Within r²SCAN, LaOsSi₃ (space group I4mm) is found to have a shear modulus of 70 GPa and a Young's modulus of 176 GPa. MnCoSn₄ (space group I4/m) was studied in r2SCAN, with independent particles, where its film's extinction coefficient k at 193 nm equals 2.43, its film's refractive index n at 193 nm equals 0.77 and its thickness for an optical density of 3 at 193 nm equals 47 nm.